Q: What does HSE06 give for La$_3$MgBi$_5$ (P6$_3$/mcm) (geometry optimized at the r²SCAN level) (remark: without dispersion, so weakly bound layers or chains may lie too far apart)?
A: The product ρλ of resistivity and mean free path (constant mean free path, along a) is 37.3 ×10⁻¹⁶ Ω m², the product ρλ of resistivity and mean free path (constant mean free path, along c) is 22.8 ×10⁻¹⁶ Ω m² and the product ρλ of resistivity and mean free path (constant mean free path, from the conductivity's mean over directions) is 30.7 ×10⁻¹⁶ Ω m².

Q: What does LAK give for La$_3$HfBi$_5$ (P6$_3$/mcm) (geometry optimized at the r²SCAN level) (remark: without dispersion, so weakly bound layers or chains may lie too far apart)?
A: The product ρλ of resistivity and mean free path (constant mean free path, along a) is 80.1 ×10⁻¹⁶ Ω m², the product ρλ of resistivity and mean free path (constant mean free path, along c) is 20.7 ×10⁻¹⁶ Ω m² and the product ρλ of resistivity and mean free path (constant mean free path, from the conductivity's mean over directions) is 41.0 ×10⁻¹⁶ Ω m².

Q: What does HSE06 give for Rh$_5$Si$_3$ (Pbam) (r2SCAN-optimized geometry with lattice parameters c < a < b)?
A: The product ρλ of resistivity and mean free path (constant mean free path, along a) is 14.9 ×10⁻¹⁶ Ω m², the product ρλ of resistivity and mean free path (constant mean free path, along b) is 27.7 ×10⁻¹⁶ Ω m², the product ρλ of resistivity and mean free path (constant mean free path, along c) is 18.7 ×10⁻¹⁶ Ω m² and the product ρλ of resistivity and mean free path (constant mean free path, from the conductivity's mean over directions) is 19.2 ×10⁻¹⁶ Ω m².

Q: What does r²SCAN with spin–orbit coupling give for LuNi$_2$ Laves phase (geometry optimized at the r²SCAN level)?
A: The product ρλ of resistivity and mean free path (constant mean free path) is 15.6 ×10⁻¹⁶ Ω m².

Task: estimate the r²SCAN result for Hf$_2$Ni (I4/mcm) (geometry optimized at the r²SCAN level).
Answer: product ρλ of resistivity and mean free path (constant mean free path, along a) 32.5 ×10⁻¹⁶ Ω m², product ρλ of resistivity and mean free path (constant mean free path, along c) 23.8 ×10⁻¹⁶ Ω m² and product ρλ of resistivity and mean free path (constant mean free path, from the conductivity's mean over directions) 28.9 ×10⁻¹⁶ Ω m²

Q: What does PBEsol give for Ti$_6$Ge$_5$ (Ibam) (r2SCAN-optimized geometry with lattice parameters c < a < b)?
A: The product ρλ of resistivity and mean free path (constant mean free path, along a) is 24.8 ×10⁻¹⁶ Ω m², the product ρλ of resistivity and mean free path (constant mean free path, along b) is 43.0 ×10⁻¹⁶ Ω m², the product ρλ of resistivity and mean free path (constant mean free path, along c) is 13.3 ×10⁻¹⁶ Ω m² and the product ρλ of resistivity and mean free path (constant mean free path, from the conductivity's mean over directions) is 21.7 ×10⁻¹⁶ Ω m².

Q: What does HSE06 give for Pd$_2$Be (I4/mmm) (remark: not checked against measurements)?
A: The product ρλ of resistivity and mean free path (constant mean free path, along a) is 8.97 ×10⁻¹⁶ Ω m², the product ρλ of resistivity and mean free path (constant mean free path, along c) is 9.79 ×10⁻¹⁶ Ω m² and the product ρλ of resistivity and mean free path (constant mean free path, averaged over directions) is 9.23 ×10⁻¹⁶ Ω m².

Q: What does r²SCAN with spin–orbit coupling give for CaNi$_2$P$_2$ (I4/mmm) (remark: not checked against measurements)?
A: The product ρλ of resistivity and mean free path (constant mean free path, along a) is 13.8 ×10⁻¹⁶ Ω m², the product ρλ of resistivity and mean free path (constant mean free path, along c) is 10.1 ×10⁻¹⁶ Ω m² and the product ρλ of resistivity and mean free path (constant mean free path, averaged over directions) is 12.3 ×10⁻¹⁶ Ω m².

Task: estimate the r²SCAN result for Ba$_3$CrN$_3$ (P6$_3$/m) (geometry optimized at the r²SCAN level) (remark: the structure isn't fully relaxed).
Answer: product ρλ of resistivity and mean free path (constant mean free path, along a) 1480 ×10⁻¹⁶ Ω m², product ρλ of resistivity and mean free path (constant mean free path, along c) 39.9 ×10⁻¹⁶ Ω m² and product ρλ of resistivity and mean free path (constant mean free path, from the conductivity's mean over directions) 114 ×10⁻¹⁶ Ω m²

Q: What does LAK give for ZrCuSn (Pnma) (r2SCAN cell and atomic positions, with c > a > b)?
A: The product ρλ of resistivity and mean free path (constant mean free path, along a) is 14.6 ×10⁻¹⁶ Ω m², the product ρλ of resistivity and mean free path (constant mean free path, along b) is 27.6 ×10⁻¹⁶ Ω m², the product ρλ of resistivity and mean free path (constant mean free path, along c) is 29.6 ×10⁻¹⁶ Ω m² and the product ρλ of resistivity and mean free path (constant mean free path, from the conductivity's mean over directions) is 21.6 ×10⁻¹⁶ Ω m².

Task: estimate the PBEsol result for Al$_4$Ca (I4/mmm) (remark: not checked against measurements).
Answer: product ρλ of resistivity and mean free path (constant mean free path, along a) 14.4 ×10⁻¹⁶ Ω m², product ρλ of resistivity and mean free path (constant mean free path, along c) 28.4 ×10⁻¹⁶ Ω m² and product ρλ of resistivity and mean free path (constant mean free path, averaged over directions) 17.2 ×10⁻¹⁶ Ω m²

Task: estimate the r²SCAN result for C49 hafnium disilicide (r2SCAN-optimized geometry with lattice parameters c < a < b).
Answer: product ρλ of resistivity and mean free path (constant mean free path, along a) 20.2 ×10⁻¹⁶ Ω m², product ρλ of resistivity and mean free path (constant mean free path, along b) 40.3 ×10⁻¹⁶ Ω m², product ρλ of resistivity and mean free path (constant mean free path, along c) 16.5 ×10⁻¹⁶ Ω m² and product ρλ of resistivity and mean free path (constant mean free path, from the conductivity's mean over directions) 22.2 ×10⁻¹⁶ Ω m²

Task: estimate the r²SCAN result for θ-dinickel silicide (geometry optimized at the r²SCAN level) (remark: the lattice has imaginary phonons at 295 K in one or more functionals).
Answer: product ρλ of resistivity and mean free path (constant mean free path, along a) 7.53 ×10⁻¹⁶ Ω m², product ρλ of resistivity and mean free path (constant mean free path, along c) 9.57 ×10⁻¹⁶ Ω m² and product ρλ of resistivity and mean free path (constant mean free path, from the conductivity's mean over directions) 8.11 ×10⁻¹⁶ Ω m²

Q: What does r²SCAN give for KB6 (Pm-3m) (r2SCAN structure)?
A: The product ρλ of resistivity and mean free path (constant mean free path) is 17.5 ×10⁻¹⁶ Ω m².

Q: What does LAK give for hexagonal rhenium diboride (geometry optimized at the r²SCAN level)?
A: The product ρλ of resistivity and mean free path (constant mean free path, along a) is 17.8 ×10⁻¹⁶ Ω m², the product ρλ of resistivity and mean free path (constant mean free path, along c) is 6.28 ×10⁻¹⁶ Ω m² and the product ρλ of resistivity and mean free path (constant mean free path, from the conductivity's mean over directions) is 11.0 ×10⁻¹⁶ Ω m².

Q: What does TASK give for LiAg$_2$Al (Fm$\bar{3}$m) (remark: not checked against measurements)?
A: The product ρλ of resistivity and mean free path (constant mean free path) is 8.80 ×10⁻¹⁶ Ω m².

Task: estimate the LAK result for Ti$_3$O (P312) (geometry optimized at the r²SCAN level).
Answer: product ρλ of resistivity and mean free path (constant mean free path, along a) 42.7 ×10⁻¹⁶ Ω m², product ρλ of resistivity and mean free path (constant mean free path, along c) 25.6 ×10⁻¹⁶ Ω m² and product ρλ of resistivity and mean free path (constant mean free path, from the conductivity's mean over directions) 35.0 ×10⁻¹⁶ Ω m²

Task: estimate the PBEsol result for TaCoB2 (Pnma) (r2SCAN structure, axes b < a < c).
Answer: product ρλ of resistivity and mean free path (constant mean free path, along a) 30.5 ×10⁻¹⁶ Ω m², product ρλ of resistivity and mean free path (constant mean free path, along b) 25.4 ×10⁻¹⁶ Ω m², product ρλ of resistivity and mean free path (constant mean free path, along c) 25.8 ×10⁻¹⁶ Ω m² and product ρλ of resistivity and mean free path (constant mean free path, from the conductivity's mean over directions) 27.1 ×10⁻¹⁶ Ω m²

Q: What does RPBE give for CaF2-type nickel disilicide (remark: not checked against measurements)?
A: The product ρλ of resistivity and mean free path (constant mean free path) is 12.6 ×10⁻¹⁶ Ω m².

Q: What does LAK give for BaNi$_2$Si$_2$ (Cmcm) (r2SCAN cell and atomic positions, with c > a > b)?
A: The product ρλ of resistivity and mean free path (constant mean free path, along a) is 28.0 ×10⁻¹⁶ Ω m², the product ρλ of resistivity and mean free path (constant mean free path, along b) is 24.1 ×10⁻¹⁶ Ω m², the product ρλ of resistivity and mean free path (constant mean free path, along c) is 23.8 ×10⁻¹⁶ Ω m² and the product ρλ of resistivity and mean free path (constant mean free path, from the conductivity's mean over directions) is 25.2 ×10⁻¹⁶ Ω m².

Task: estimate the r²SCAN with spin–orbit coupling result for Li$_2$RhAl (F$\bar{4}$3m) (remark: not checked against measurements).
Answer: product ρλ of resistivity and mean free path (constant mean free path) 9.68 ×10⁻¹⁶ Ω m²

Task: estimate the HSE06 result for CaNi$_2$Si$_2$ (I4/mmm) (geometry optimized at the r²SCAN level).
Answer: product ρλ of resistivity and mean free path (constant mean free path, along a) 8.82 ×10⁻¹⁶ Ω m², product ρλ of resistivity and mean free path (constant mean free path, along c) 10.7 ×10⁻¹⁶ Ω m² and product ρλ of resistivity and mean free path (constant mean free path, from the conductivity's mean over directions) 9.38 ×10⁻¹⁶ Ω m²

Task: estimate the LAK result for TaRhSi (Pnma) (r2SCAN cell and atomic positions, with c > a > b).
Answer: product ρλ of resistivity and mean free path (constant mean free path, along a) 64.1 ×10⁻¹⁶ Ω m², product ρλ of resistivity and mean free path (constant mean free path, along b) 43.7 ×10⁻¹⁶ Ω m², product ρλ of resistivity and mean free path (constant mean free path, along c) 59.7 ×10⁻¹⁶ Ω m² and product ρλ of resistivity and mean free path (constant mean free path, from the conductivity's mean over directions) 54.3 ×10⁻¹⁶ Ω m²

Task: estimate the r²SCAN with spin–orbit coupling result for LaIrAs (I41md) (r2SCAN structure).
Answer: product ρλ of resistivity and mean free path (constant mean free path, along a) 20.5 ×10⁻¹⁶ Ω m², product ρλ of resistivity and mean free path (constant mean free path, along c) 26.2 ×10⁻¹⁶ Ω m² and product ρλ of resistivity and mean free path (constant mean free path, from the conductivity's mean over directions) 22.1 ×10⁻¹⁶ Ω m²

Q: What does r²SCAN give for LuOs$_2$ (P6$_3$/mmc) (geometry optimized at the r²SCAN level)?
A: The product ρλ of resistivity and mean free path (constant mean free path, along a) is 15.8 ×10⁻¹⁶ Ω m², the product ρλ of resistivity and mean free path (constant mean free path, along c) is 6.37 ×10⁻¹⁶ Ω m² and the product ρλ of resistivity and mean free path (constant mean free path, from the conductivity's mean over directions) is 10.6 ×10⁻¹⁶ Ω m².

Task: estimate the TASK result for CrB-type ZrAl (Cmcm) (remark: not checked against measurements).
Answer: product ρλ of resistivity and mean free path (constant mean free path, along a) 7.36 ×10⁻¹⁶ Ω m², product ρλ of resistivity and mean free path (constant mean free path, along b) 22.3 ×10⁻¹⁶ Ω m², product ρλ of resistivity and mean free path (constant mean free path, along c) 21.3 ×10⁻¹⁶ Ω m² and product ρλ of resistivity and mean free path (constant mean free path, averaged over directions) 13.2 ×10⁻¹⁶ Ω m²

Task: estimate the RPBE result for MgIn$_3$ (Pm$\bar{3}$m) (remark: not checked against measurements).
Answer: product ρλ of resistivity and mean free path (constant mean free path) 9.84 ×10⁻¹⁶ Ω m²

Task: estimate the RPBE result for WC-type tantalum nitride (remark: not checked against measurements).
Answer: product ρλ of resistivity and mean free path (constant mean free path, along a) 173 ×10⁻¹⁶ Ω m², product ρλ of resistivity and mean free path (constant mean free path, along c) 312 ×10⁻¹⁶ Ω m² and product ρλ of resistivity and mean free path (constant mean free path, averaged over directions) 204 ×10⁻¹⁶ Ω m²

Q: What does r²SCAN give for LaPdCd (P$\bar{6}$2m) (geometry optimized at the r²SCAN level)?
A: The product ρλ of resistivity and mean free path (constant mean free path, along a) is 23.5 ×10⁻¹⁶ Ω m², the product ρλ of resistivity and mean free path (constant mean free path, along c) is 12.1 ×10⁻¹⁶ Ω m² and the product ρλ of resistivity and mean free path (constant mean free path, from the conductivity's mean over directions) is 17.9 ×10⁻¹⁶ Ω m².

Task: estimate the LAK result for ScCu$_2$Si$_2$ (I4/mmm) (remark: not checked against measurements).
Answer: product ρλ of resistivity and mean free path (constant mean free path, along a) 18.4 ×10⁻¹⁶ Ω m², product ρλ of resistivity and mean free path (constant mean free path, along c) 18.6 ×10⁻¹⁶ Ω m² and product ρλ of resistivity and mean free path (constant mean free path, averaged over directions) 18.5 ×10⁻¹⁶ Ω m²

Task: estimate the LAK result for Ca$_5$Au$_2$ (C2/c) (r2SCAN-relaxed structure, b < c < a).
Answer: product ρλ of resistivity and mean free path (constant mean free path, from the conductivity's mean over directions) 21.5 ×10⁻¹⁶ Ω m²

Task: estimate the LAK result for Ni$_3$Si (trinickel silicide) (Pm$\bar{3}$m) (geometry optimized at the r²SCAN level).
Answer: product ρλ of resistivity and mean free path (constant mean free path) 21.9 ×10⁻¹⁶ Ω m²